Within HSE06, Ca$_8$Rh intermetallic (Fm$\bar{3}$m) is found to have a lowest optical phonon frequency at Γ (imaginary shown as negative) of 61.32 cm⁻¹.
Hf6GeAs2 (P-62m) (P-62m order with 50% unlike pairs) was studied in r2SCAN, where its V/N equals 19.1 Å³ per atom.
Within r2SCAN, V2Pd (Cmmm) is found to have a V/N of 13.8 Å³ per atom.
Within PBEsol, Co$_4$NiAl$_3$ intermetallic (P4mm) is found to have a V/N of 11.6 Å³ per atom.
Within PBEsol, Cu$_2$CdSiSe$_4$ (I$\bar{4}$2m) (in the unit cell of Cu$_2$CdGeSe$_4$) is found to have a photon energy at which the absorption coefficient reaches 10 μm⁻¹ of 1.615 eV, a spectral reflectance at 589 nm of 31.12 %, a real refractive index (589 nm) of 3.269, an absorption index k at 589 nm of 0.872, a real refractive index (193 nm) of 1.925 and an absorption index k at 193 nm of 2.048.
Within r2SCAN, CsSnSbBr6 (P312) is found to have a cell parameter a of 7.495 Å, a lattice constant c of 8.075 Å, a ρ of 3.605 g/cm³ and an avg. NN distance r$_{NN}$ of 2.933 Å.
Within rVV10, C$_{12}$H$_{36}$Cl$_{12}$O$_6$S$_6$Tc$_3$ (P$\bar{1}$) (remark: without LO-TO splitting) is found to have a maximum zone-center phonon frequency (no LO-TO splitting) of 3094 cm⁻¹.
Within HSE06@PBE, Cd$_6$S$_2$Se$_3$Te (Pm) (+0.8% axial strain in the [001] direction) is found to have a theoretical direct band gap of 1.046 eV.
Zr2S3Se (Fmm2) was studied in r2SCAN+D3(BJ), where its θ$_D$^el equals 296.2 K.
Within r2SCAN, WIn$_2$OF$_5$ (I4mm) (at 12 GPa) is found to have a density of electronic states g(E) within roughly 0.2 eV on either side of the Fermi level of 0.567 states/eV per atom.
Ga$_4$AlB$_3$Sb$_8$ (Pmm2) was studied in r2SCAN0, where its theoretical E$_{gap}$ equals 1.13 eV.
BiInSb$_2$Te$_6$ (C2) (ordering with C2 symmetry, 58% of pairs unlike) was studied in PBEsol, where its heat of formation equals -0.09 eV per atom.
Pb$_2$B$_2$SiO$_7$ (P$\bar{4}$2$_1$m) was studied in SevenNet-0 (machine-learned potential) (remark: without LO-TO splitting), where its maximum zone-center phonon frequency (no LO-TO splitting) equals 1111 cm⁻¹.
the tungsten aluminum carbide W$_2$AlC (P6$_3$/mmc) was studied in r2SCAN, where its heat of formation equals 0.01 eV per atom.
Pd5Ag (C2/m) (+1% biaxial strain in the (001) plane) was studied in r2SCAN-L, where its density of electronic states g(E) within roughly 0.2 eV on either side of the Fermi level equals 1.703 states/eV per atom.
TaMnPt2 (I4/mmm) was studied in PBEsol, where its density of electronic states g(E) within roughly 0.2 eV on either side of the Fermi level equals 0.570 states/eV per atom, its mean Fermi velocity ⟨v$_F$⟩ equals 4.810 10⁵ m/s, its spin polarization P close to the Fermi level equals -21.37 %, its maximum local spin moment equals 2.781 Bohr magnetons, its MCA energy (positive for easy-axis anisotropy) equals -0.902 meV atom⁻¹ and its magnetocrystalline anisotropy energy density (positive for an easy axis) equals -9.832 MJ/m³.
Within HSE06, the hafnium aluminum carbide Hf$_2$Al$_2$C (R$\bar{3}$m) is found to have a density of electronic states g(E) within roughly 0.2 eV on either side of the Fermi level of 0.341 states/eV per atom.
GaAl4As2Sb3 (I-4m2) was studied in PBEsol+D3(BJ), where its theoretical E$_{gap}$ equals 0.95 eV.
Within MS1, Mo4TeS7 (R3m) (remark: doubtful: it includes the strain energy of another functional's geometry) is found to have a heat of formation of -0.74 eV per atom.
the iron silver copper oxide FeAg$_2$CuO$_4$ (P2/m) (applied [010]–[001] shear of +4.5%) was studied in PBEsol, where its magnetic moment per atom equals 0.14 μB per atom.
Within mBEEF, the beryllium copper lead selenide BeCu$_2$PbSe$_4$ (Fmm2) is found to have a density of electronic states g(E) within roughly 0.4 eV on either side of the Fermi level of 0.430 states/eV per atom.
Ti$_4$CoNiAl$_5$ intermetallic (Pm) (-2% equibiaxial strain in (010)) was studied in EAM (force field) (remark: doubtful: it relaxed to a cell whose proportions differ from the given one's by over 8%), where its total energy per atom referenced to zero strain equals 5.071 meV atom⁻¹ and its average in-plane stress (σ$_{xx}$ + σ$_{yy}$)/2 (tensile > 0) equals -2.539 GPa.
Within r2SCAN, Ti$_4$Mo intermetallic (I4/m) (+1.5% uniaxial deformation along [100], cell otherwise fixed) is found to have an avg. NN distance r$_{NN}$ of 2.668 Å, a min. Mo–1NN distance of 2.655 Å and a distance from Mo to its farthest first-shell neighbor of 2.687 Å.
Within HSE06, the manganese nickel vanadium oxide MnNiV$_2$O$_7$ (C2) (-4.5% axial strain in the [001] direction) (remark: not the ground state; doubtful: it relaxed to a cell whose proportions differ from the given one's by over 8%) is found to have a theoretical E$_{gap}$ of 3.17 eV.